Calculations on Cu7Mg3Si4 (space group C2/m) with r²SCAN yield a CIELAB lightness L* of 81, a redness (a*) of 1, a colour coordinate b* of 6 and a CIE 1976 a,b chroma of 6.
With r²SCAN, we obtain for CrCuNi4 (space group P4/mmm) a CIELAB lightness L* of 83, a redness (a*) of 2, a colour coordinate b* of 0.00 and a CIE 1976 a,b chroma of 2.
With r2SCAN+rVV10, we obtain for La4S2SbSn (space group P2/m) a CIELAB lightness L* of 64, a redness (a*) of -1, a colour coordinate b* of -1 and a CIE 1976 a,b chroma of 2.
With r²SCAN, we obtain for GaHf2Mn (space group P4/mmm) a CIELAB lightness L* of 79, a redness (a*) of 0.00, a colour coordinate b* of -1 and a CIE 1976 a,b chroma of 1.
With r2SCAN+rVV10, we obtain for YbAuBi (space group P63mc) a CIELAB lightness L* of 76, a redness (a*) of -1, a colour coordinate b* of -5 and a CIE 1976 a,b chroma of 5.
Calculations on AlPdRuSc (space group F-43m) with r²SCAN yield a CIELAB lightness L* of 73, a redness (a*) of 0.00, a colour coordinate b* of 3 and a CIE 1976 a,b chroma of 3.
With r²SCAN, we obtain for B2Cr5P (space group I4/mcm) a CIELAB lightness L* of 79, a redness (a*) of 0.00, a colour coordinate b* of 3 and a CIE 1976 a,b chroma of 3.
Calculations on YCrB4-type AlB4Yb with r²SCAN yield a CIELAB lightness L* of 73, a redness (a*) of 1, a colour coordinate b* of 8 and a CIE 1976 a,b chroma of 8.